SnCo4U (F-43m, No. 216) by PBEsol -> density of states within about 0.4 eV of the Fermi level 1.380 states/eV per atom
Cu2V5Ta5 (Pmma, No. 51), 2 + 2 superlattice by PET-OMAD-S (machine-learned potential) -> volume 14.9 Å³ per atom
CoFe3 (Pmmn, No. 59) by PET-OMat-S (machine-learned potential) -> elastic Debye temperature 515.5 K
Ce3CaS4 (Cmmm, No. 65) by r2SCAN (remark: doubtful: it includes the strain energy of another functional's geometry) -> energy of formation -2.27 eV per atom
GaAlTiCd (Pmm2, No. 25), 2 + 2 superlattice by r2SCAN -> density of states within about 0.4 eV of the Fermi level 0.352 states/eV per atom, Poisson's ratio (Hill average) 0.248, longitudinal speed of sound in a polycrystal 5.447 km/s, transverse speed of sound in a polycrystal 3.155 km/s, elastic Debye temperature 407.9 K
AgPtRh (P2/m, No. 10), 1 + 1 superlattice by r2SCAN -> bulk modulus 199 GPa
Hg2Ge2SeS (P21/m), 2 + 2 superlattice by PBEsol -> density 8.046 g/cm³, mean distance to the nearest neighbour 2.583 Å, lattice constant a 6.930 Å, lattice constant b 5.520 Å, lattice constant c 7.414 Å, β of the conventional cell 106.9 °
CuCa2LiO4 (P4/mmm, No. 123) by HSEsol -> calculated band gap 1.75 eV
Au3RbKCsAs2 (R-3m, No. 166), 2 + 2 superlattice by r2SCAN -> mean electron mass 0.30 electron masses
ε-Fe3C by PBEsol -> density of states within about 0.4 eV of the Fermi level 0.833 states/eV per atom, spin polarisation near the Fermi level -28.57 %, largest spin moment on one atom 1.856 μB
NiCoMo2 (I4/mmm, No. 139) by SevenNet-l3i5 (machine-learned potential) -> shear modulus (Hill average) 54.10 GPa, Young's modulus (Hill average) 152.2 GPa, elastic constant C11 309.4 GPa, elastic constant C12 293.4 GPa, elastic constant C13 220.1 GPa, elastic constant C33 366.8 GPa
NiPt2PdSiGe (P3m1, No. 156), 2 + 2 superlattice by BEEF-vdW -> density of states within about 0.4 eV of the Fermi level 0.332 states/eV per atom
chalcopyrite SnZnP2 by r2SCAN -> volume 22.6 Å³ per atom
Mg4Cd2S2Te3Se (Cm, No. 8) by PET-OMAD-S (machine-learned potential) -> bulk modulus 43 GPa
Rb2K2AgAuP2 (C2), 1 + 1 superlattice by HSE06 (remark: doubtful: two programs disagree under PBEsol) -> hole mass (harmonic mean over directions) 1.841 m_e
MgAgCaSr (Pm, No. 6), 1 + 1 superlattice by PET-MAD-S 1.6 (machine-learned potential) -> energy of formation -0.14 eV per atom